DFT results

Crystal, Symmetry, Case, Functional, Remark, Magnetization M [Bohr magnetons per atom]
SmNiO₃, "Pm3̄m, No. 221", relaxed from Pm-3m, DFT-LDA, -, 0.97
Mn₂Pd₃Al, "P4mm, No. 99", -, DFT (PBEsol), -, 1.30
GdO2, Fm-3m, -, HISS, -, 2.00
MgTi₃Fe₈, "R3m, No. 160", -, BEEF-vdW, doubtful, 1.01
VO2, Pa-3, on the lattice of SnO2, HSE06 hybrid DFT, -, 0.33
BaNdMn2O5, P4/mmm, -, DFT (PBEsol), -, 1.19
NiRuF₆, "P312, No. 149", under uniaxial strain of -1% in the [11̄00] direction, DFT (PBEsol), -, 0.50
Nb₂MnAu₉, "P4/mmm, No. 123", -, OFR2, "doubtful: the run may have ended in a false, metastable or unconverged electronic or spin state", 0.38